Computed values

A Co atom (bonded to 3 C and N, and to Si of the surface) of intact adsorbed Co(CO)3(NO) on (111)-oriented CoSi₂ with a bare surface ending in the atomic planes Si, Co, Si (coverage 0.91 per nm²) was studied in RPBE ΔSCF on r2SCAN+rVV10 geometries (remark: its lab check passed, but had no case like this; at best metastable, as a reacted form is lower; less sure for a transition metal in a compound), where its ΔEB(Co 2p3/2) relative to the substrate line equals 1.24 eV.
Within r²SCAN, indium-doped 4H-SiC (P6_3mc) containing 1.0×10²¹ cm⁻³ of substitutional In_Si (2.08% of that sublattice) (periodic array of neutral dopants, site beside 4 C (hexagonal), at the undoped r2SCAN lattice, site symmetry 3m, no spin-orbit coupling) (remark: the same calculation in HSE06 missed its lab check; another form is close in energy, and other methods may prefer it) is found to have a m*_opt along c (rigid-band model of the undoped host at the same hole density) of 1.02 m_0 and an optical (conductivity) effective mass of holes normal to the c axis (undoped host, RBA, same carrier density) of 1.11 m_0.
NiCp adsorbed on Al/Ni-terminated NiAl(110) precovered with 12.2 Al per nm² (1.64 nm² cell) was studied in optB88-vdW//rev-vdW-DF2 (remark: the same calculation in rev-vdW-DF2 missed its lab check on clean surfaces; the clean surface's cell may differ in width; it binds differently on the clean surface), where its change in E_ads with respect to the pristine surface (positive = less strongly bound) equals -0.81 eV.
Within harmonic transition-state theory on r2SCAN+rVV10//rev-vdW-DF2, the reaction CHC(CF)O* → CHC(C)O* + F* on Cu(111) (remark: the same calculation in rev-vdW-DF2 missed its lab check on barriers) is found to have a log10 of the forward rate constant in s⁻¹ at 200 °C of 4.2, a log10 of the forward rate constant in s⁻¹ at 300 °C of 5.8, a log10 of the forward rate constant in s⁻¹ at 400 °C of 6.9 and a log10 of the reverse reaction rate per site in s⁻¹ at unit coverages and 300 °C of 3.5.
Within ωB97X-D3(BJ), gaseous GaEt2⁻ (singlet, anion of: diethylgallium) is found to have a Hirshfeld charge on Ga of -0.17 e and a Hirshfeld partial charge of each Et group of -0.41 e.
Within HSE, a C dangling bond (backed by three Si, a C adatom on the hollow site) near the interface of SiO2 on the polar faces of 4H-SiC (model 4) (0.4 Å into the amorphous SiO2 from interface 1, the Si face, (0001), of 4H-SiC against SiO2) (remark: one site in one model; this method missed its lab check) is found to have a fixed-geometry 0 → -1 level above the valence-band edge of 4H-SiC of 2.70 eV, an E(q = -1, geometry of q = 0) − E(q = -1, relaxed geometry) of 0.60 eV, a fixed-geometry -1 → 0 level above the valence-band edge of 4H-SiC of 1.48 eV, an E(q = 0, geometry of q = -1) − E(q = 0, relaxed geometry) of 0.62 eV and a configuration-coordinate difference ΔQ between the 0 and -1 charge states of 1.1 amu^½ Å.
Within rev-vdW-DF2, hexafluoroacetylacetone (enol) adsorbed on bare Mo(110) (coverage 0.89 per nm², intact) (remark: the same calculation in r2SCAN+rVV10 missed its lab check) is found to have an energy of adsorption, negative when adsorption is favorable of -3.16 eV.
Potassium at the aluminum position (K_{Al}) in α-Al₂O₃ (charge -2, K relaxed off the site, no free-carrier scattering, 1e20 defects/cm³) was studied in r2SCAN + T-matrix and Boltzmann transport (remark: this method missed its lab check on dopants that give free carriers; the defect's scattering is probably a little low), where its κ_lat perpendicular to c at 300 K equals 29.3 W/mK and its c-axis lattice thermal conductivity κL at 300 K equals 29.9 W/mK.
Within PBEsol ΔSCF on HSE06 geometries, the mean line of the regular Si atoms inside the Si in a stack of HfO₂ on Si(110) with an interfacial SiO₂ layer (remark: one small model of the interface) is found to have a Si 2p core-electron binding energy (CEBE) from the Si VBM, with one-line calibration to experiment of 99.57 eV.
Within ωB97M-V//ωB97X-D3(BJ), the gas-phase dissociation ZnEtPh → ZnPh + C2H5 (remark: not checked against measurements) is found to have a ΔE_diss(0 K) of 2.88 eV.
Within PBE0-D3(BJ)/SMD//B3LYP-D4, the aqueous reaction H3PO4 + Y(OH)2(OYF(OH)(H2O))(H2O) → YF(OH)(OP(O)(OH)2)(H2O) + Y(OH)3(H2O) (undissociated molecules at 1 mol/L in pure water, no explicit solvent) (remark: checked against only a few measurements) is found to have a free-energy change ΔG from reactants to products at 25 °C of -30.5 kJ mol⁻¹.
Within ωB97M-V//ωB97X-D3(BJ), the unimolecular gas-phase decomposition of NbCl₅(NH₃) to NbCl₅ + NH₃ (remark: not checked against measurements) is found to have a ΔE_diss(0 K) of 1.10 eV.